DFT results

r2SCAN run on MnCoZrSi2 in I-4m2 (remark: doubtful) finished: volume = 14.4 Å³/atom